Task: estimate the HSE result for Sc on Si's site next to a vacancy of C in 4H-SiC (space group P63mc) (4H polytype, charge 0, spin 1/2, on the hexagonal site of C and the quasi-cubic site of Si, about Cs symmetry, nucleus: Si with 4 C at 1.88 to 1.89 Å, 6.28 Å from the atom with the most spin, mean of 2 alike) (remark: the isotropic part lacks core polarization).
Answer: ²⁹Si a_iso -14.4 MHz and b(²⁹Si) (A∥ = a + 2b) -1.17 MHz